DFT results

Crystal & Symmetry & System & Method & Remark & Result \\
\hline
isolated Be⁰–Ag⁰ atom pair & - & lowest electronic state found, relative to the separate atoms & scalar-relativistic r2SCAN & not checked against measurements & pair potential V(r) at r = 0.4 Å 757.4 eV; pair potential V(r) at r = 0.45 Å 549.0 eV; pair potential V(r) at r = 0.5 Å 409.1 eV; pair potential V(r) at r = 0.6 Å 241.2 eV; pair potential V(r) at r = 0.7 Å 147.1 eV; pair potential V(r) at r = 0.8 Å 88.97 eV \\
gas-phase dissociation PtCp(OH)⁺ → Pt(OH) + Cp⁺ & - & - & ωB97M-V//ωB97X-D3(BJ) & not checked against measurements & 0 K dissociation energy 4.26 eV \\
bare RuAl(110) & - & F atom (bonded to C) of intact adsorbed CF, coverage 1.00 per nm² & RPBE ΔSCF on r2SCAN+rVV10 geometries & its lab check passed, but had no case like this; at best metastable, as a reacted form is lower & Fermi-referenced F 1s XPS binding energy calibrated to a single measured peak 685.98 eV \\
amorphous SiO2 on rutile SnO2(101) & - & mean line of the regular O atoms inside the rutile SnO2 in a stack & PBEsol ΔSCF on HSE06 geometries & one small model of the interface & core-level O 1s binding energy (from the valence band maximum of rutile SnO2, calibrated to one measured line) 528.87 eV \\
aluminum arsenide & - & In at the Al position & r²SCAN & - & Bader charge on In for defect charge state q = 0 0.84 e \\
a-In-Ga-Zn-O (In:Ga:Zn = 1:4:1) containing an H_i defect & - & mean over 6 sites with 1 Ga + 1 Zn around the hydroxyl's O & HSE06 & a learned potential made the glass; not checked against measurements & lowest one-hop O–O proton transfer barrier, q = +1 0.86 eV \\
bare Mo(110) & - & reaction [C4H7O]* + HfCl4 → Cl* + [C4H7O]HfCl3* at a full inhibitor layer of butanal (bound by butanal → C4H7O* + ½ H2; 5.9 per nm²), 1.54 nm² cell, gas at 10 Pa & transition-state theory on rev-vdW-DF2//r2SCAN+rVV10 & not checked against measurements; a higher saddle may lie on the way; an unconfirmed saddle; with estimated vibrations & decadic logarithm of the rate coefficient in s⁻¹ for reaction out of the adsorbed state at 250 °C -6.2 \\
otherwise H-terminated Si(110) & - & reaction Si2H6(g) → Si2H5* + H* (dissociative adsorption) at two top atoms that surface each other across a trough (bare Si and bare Si), 1.25 nm² cell & r2SCAN+rVV10 & - & ZPE correction to the activation barrier, relative to the adsorbed state -0.06 eV; ΔZPE of the transition state relative to the separated reactants -0.06 eV; ZPE contribution to the adsorption energy of the precursor state before reaction 0.00 eV; zero-point vibrational energy (ZPVE) correction to the reaction energy of the product relative to the separated reactants 0.06 eV \\
gaseous CHI3⁻ & - & doublet, anion of: triiodomethane & ωB97X-D3(BJ) & - & C–H interatomic distance 1.086 Å; smallest carbon–iodine internuclear separation (central atom to ligand) 2.113 Å; longest centre–ligand distance r$_{max}$(C–I) 2.718 Å; smallest H–C–I bond angle 96 degrees; widest angle at carbon between C–H and C–I bonds 108 degrees; I-C-I bond angle (min.) 113 degrees \\
wurtzite CoO(0001) with 5.7 bridging OH per nm² (a model of cobalt's native oxide) & - & reaction Ru(EtCp)2 → C14H17Ru* + H* (by C-H scission; Ru(EtCp)2 = bis(ethylcyclopentadienyl)ruthenium) at a full inhibitor layer of aniline (bound by aniline + OH* → C6H6N* + H2O; 3.6 per nm²), 1.40 nm² cell, gas at 10 Pa & transition-state theory on HSE06-D3(BJ)//r2SCAN+rVV10 & not checked against measurements; an unconfirmed saddle; other bonds change too; the product can fall back, so it assumes a further step that takes 1 s; with estimated vibrations & log10(r$_{net}$ / s⁻¹) per site at 150 °C, competing reactions neglected -20.3; log10(r$_{net}$ / s⁻¹) per site at 250 °C, competing reactions neglected -19.1; log10(r$_{net}$ / s⁻¹) per site at 350 °C, competing reactions neglected -18.3 \\
gas-phase dissociative electron attachment e⁻ + SnMe2Cl2 → SnMe2Cl + Cl⁻ & - & - & r2SCAN-D4//ωB97X-D3(BJ) & not checked against measurements & 0 K thermochemical threshold energy 0.42 eV \\
wurtzite AlN(0001) film sandwiched between two Ta(111) electrodes under short-circuit boundary conditions & - & 8 cation planes thick, bcc Ta strained to fit the film, abrupt single-domain model, planes counted from the interface that the polarization points away from & r2SCAN+rVV10 & not checked against measurements; an electrode reconstructed & Bader charge averaged over the cations in cation plane 1 2.39 e; Bader charge averaged over the cations in cation plane 2 2.40 e; Bader charge averaged over the cations in cation plane 3 2.40 e; Bader charge averaged over the cations in cation plane 4 2.40 e; Bader charge averaged over the cations in cation plane 5 2.40 e; Bader charge averaged over the cations in cation plane 6 2.40 e \\
a-In-Ga-Zn-O (In:Ga:Zn = 5:1:6) containing an H_i defect & - & 162-atom sample no. 3 & HSE06 (relaxed in HSE06) + transition-state theory with r2SCAN prefactors & a learned potential made the glass; the activation energy is too high, to judge by measurements & defect diffusivity at 100 °C in charge state +1, as log10(D in cm²/s) -18.3; defect diffusivity at 200 °C in charge state +1, as log10(D in cm²/s) -14.6; defect diffusivity at 300 °C in charge state +1, as log10(D in cm²/s) -12.3; defect diffusivity at 400 °C in charge state +1, as log10(D in cm²/s) -10.6 \\
Cl-substituted CoSi$_2$(110) (one Co replaced in the terminating Co/Si plane) & - & Cl relaxes off the site & rev-vdW-DF2 & this method missed its lab check on pure metals & formation energy of substitutional Cl on the Co site, with μ_Cl from gas-phase HCl − ½ H$_2$ and μ_Co from ferromagnetic bulk Co 0.11 eV; seg. energy (ref. like site at depth 3.8 Å, negative favors this site) -3.59 eV \\
gas-phase reaction Si(OiPr)4 → Si(OiPr)3 + OiPr & - & - & PBE0-D3(BJ) & - & Si-O bond length to the leaving ligand in the reactant 1.626 Å; total Mayer-Wiberg bond order to the leaving ligand 0.77; relaxed force constant of the dissociating bond 497 N/m; QTAIM charge of the leaving ligand in the reactant -0.82 e; D$_e$ (frozen fragment geometries) 525 kJ/mol \\
gas-phase dissociative ionization e⁻ + HfCpCl3 → HfCpCl2 + Cl⁺ + 2 e⁻ & - & - & r2SCAN-D4//ωB97X-D3(BJ) & not checked against measurements & 0 K thermochemical threshold energy 18.06 eV \\
3C-silicon carbide & F$\bar{4}$3m, #216 & Bi at the C position, charge +1, no free-carrier scattering, 1e20 defects/cm³ & r2SCAN + T-matrix and Boltzmann transport & this method missed its lab check on dopants that give free carriers; the defect's scattering is probably a little low & lattice thermal conductivity κ$_L$ at 300 K including only the force-constant perturbation of the defect 304 W/mK \\
tetragonal (P4mm) PbTiO$_3$(001) sandwiched between RuO$_2$-terminated SrRuO$_3$(001) electrodes under short-circuit conditions & - & 17 cation planes thick, ending in PbO, cubic perovskite SrRuO3 strained to fit the film, abrupt single-domain model, with Sr in place of all the outermost cations at its top interface, polarized away from the top interface & r2SCAN+rVV10 & not checked against measurements; a band edge is near the Fermi level in r2SCAN+rVV10, so carriers may spill into the film & normalized out-of-plane polarization P/P$_{bulk}$ in the middle of the film 59 % \\
H_i near the a-SiO$_2$/a-InGaZnO$_4$ interface & - & 6.0 Å into the amorphous SiO2 from interface 2, bonded to 1 O at charge +1, bonded to 1 Si at charge -1 & HSE06 & one site in one model; its depth differs with its charge & total spin magnetization in charge state -1 0.00 μB; nearest-neighbor distance of the H atom, to Si, charge state -1 1.483 Å; IAO atomic charge of H for the defect in charge state -1 -0.23 e \\
L12 Al3Li(111) with a flat, clean surface & - & primitive surface cell & r2SCAN + Boltzmann transport & this method missed its lab check on pure metals & 1 - p (0 for a specular surface) 0.688; Δρ·d per surface, thick-film limit 9.96 μΩ cm nm; surface diffuseness 1 − p of the unrelaxed structure (0 = fully specular) 0.684; (ρ − ρ$_{bulk}$)·d per surface of a thick film in the fully diffuse limit 14.48 μΩ cm nm \\
In$_2$O$_3$ in the amorphous state & - & O atom (bonded to 4 In; 2.72 Å from the defect) at an O vacancy (charge +2; the missing O was bonded to 4 In; nearest metals In at 2.3 Å, In at 2.5 Å, In at 2.5 Å, In at 2.6 Å and In at 3.1 Å) & HSE06 on r2SCAN geometries & such values missed their lab check; a learned potential made the glass & nuclear quadrupole coupling constant C_Q of ¹⁷O 2.70 MHz \\
clean amorphous InGaZnO$_4$ surface & - & Co atom (bonded to 7 C, and to Ga of the surface) of intact adsorbed CoCp(CO)2, coverage 0.86 per nm² & r2SCAN+rVV10 & one small patch, and a learned potential made the glass; a bond of the surface opens & shortest Co-C bond distance 1.72 Å; distance from Co to its farthest bonded C neighbor 2.09 Å; adsorbate–substrate bond distance d(Co–Ga) 2.30 Å; height along the surface normal, measured from the adsorbate-free slab's topmost heavy atom 0.3 Å \\
monoclinic hafnium oxide & P2$_1$/c, #14 & complex formed by In at the Hf position and a vacant O site, on the O site with 3 Hf neighbours at a mean 2.08 Å, net spin 0 μB at charge -1 and 1 μB at charge -2 & HISS & such values missed their lab check & vertical photoionization energy for electron emission from charge state -2 1.31 eV \\
Al(C$_2$H$_5$)$_2$ on Al/Ni-terminated NiAl(110) & - & - & optB88-vdW//rev-vdW-DF2 & the same calculation in rev-vdW-DF2 missed its lab check & formation energy referenced to solid Al and gas-phase CH$_4$ and H$_2$ 1.43 eV \\
trilayer MoS$_2$–WS$_2$–MoS$_2$ stacked AbA–BcB–CbC from the bottom up & - & sites lettered from the bottom, anions in capitals, strained to a common lattice & optB86b-vdW & not checked against measurements & lattice constant a 3.164 Å; interlayer adhesion energy per interface 25.11 meV Å⁻²; potential step ΔV (upper minus lower vacuum) -56.9 mV; out-of-plane polarization P_2D (positive upward) -0.504 pC/m \\
antipolar orthorhombic (Pbca) HfO2 with Y on 6.25% of the cation sites, Ce on 3.12% of the cation sites and compensating vacancies on 1.56% of the O sites & - & stress-free, one quasi-random Hf29Y2CeO63 cell & HSE06 on r2SCAN+rVV10 geometries & not checked against measurements & energy relative to the polar orthorhombic Pca2_1 phase -4.6 meV per formula unit \\
(21$\bar{3}$3) twin in hexagonal close-packed osmium & - & - & PBEsol & not checked against measurements & interfacial work of separation 5.95 J m-2 \\
gas-phase reaction WCl5 + cyclo[CH2SiH2CH2SiH2] → W(CH2SiH2CH2SiH2Cl)Cl4 & - & second reactant: a molecular model of a carbosilane ring of two Si; surface modeled: a low-k organosilicate & PBE0-D3(BJ)//ωB97X-D3(BJ) & not checked against measurements; strong spin-orbit coupling is left out & enthalpy of reaction at 298 K -113.2 kJ/mol \\
hexafluoroacetylacetone (enol) adsorbed on bare RuO2(110) & - & coverage 0.85 per nm², intact & rev-vdW-DF2 & the same calculation in r2SCAN+rVV10 missed its lab check; at best metastable, as a reacted form is lower in r2SCAN+rVV10 & adsorption energy, negative when adsorption is favourable -1.97 eV \\
amorphous Al2O3 with 7.2 OH per nm² & - & trimethylaluminium adsorbed, 1.11 nm² cell, gas at 10 Pa & transition-state theory on r2SCAN+rVV10 & not checked against measurements; includes a surface proton's move; one patch of a glass that a learned potential made; the slab has a lower form & log10(equilibrium coverage) of the molecularly adsorbed species at 250 °C, as a fraction of sites and with reactions neglected 0.0 \\
interstitial N at the metastable form of the Σ5 (310)[001] symmetric tilt grain boundary in θ-CuAl2 & - & one solute atom per 0.91 nm² & r²SCAN & not checked against measurements; a lower structure may exist & lowest segregation energy relative to an interstitial site in bulk CuAl$_2$ (negative = favored) -0.52 eV \\
reaction Ti(N(CH3)2)2NCl* → Ti(N(CH3)2)2N* + Cl* on N/Ti-terminated TiN(100) & - & - & RPBE//rev-vdW-DF2 & - & reaction barrier measured from the adsorbed reactant 0.68 eV \\